We ran AM05 on the (101) surface of ZrCo2Ni4 in I4/mmm (3.7 Å film) (remark: doubtful: it includes the strain energy of another functional's geometry) and found that its surface energy is 3.00 J/m².
When SnHgS<sub>2</sub> in R-3m, no. 166 is calculated with DFT-r2SCAN, the directionally averaged hole effective mass (harmonic mean) is 0.717 m_e.
When a neutral vacancy on the As sublattice (V<sub>As</sub>) in Ba<sub>2</sub>ZnAsSb in P2<sub>1</sub>/m, no. 11 (30-atom cell, μ<sub>i</sub> = μ<sub>i</sub>(pure element)) is calculated with DFT-r2SCAN, the defect formation energy is 2.75 eV.
When Co10NiPtAl4 in Imm2 is calculated with N12, the net magnetic moment μ is 0.76 μ_B/atom.